{"formula": "ordered Cd0.75Zn0.25S", "sg": "#8", "xc": "r2SCAN", "lattice constant a [Å]": 15.06, "lattice constant b [Å]": 4.059, "lattice constant c [Å]": 7.066, "density [g/cm³]": 4.612, "mean distance to the nearest neighbour [Å]": 2.441, "mean distance from Zn to its 4 nearest neighbours [Å]": 2.381}